Calculated properties

Within mBEEF, the (001) surface plane of ZrVGe (space group No. 139) (14.4 Å thin film) (remark: doubtful: it includes the strain energy of another functional's geometry) is found to have a γ<sub>surf</sub> of 1.61 J/m2.